Zn4Br7Cl [Fmm2] / rSCAN (remark: doubtful: it includes the strain energy of another functional's geometry) / ZnCl₂–ZnBr₂ mixing energy (P42/nmc endmembers as reference): 1.432 meV per atom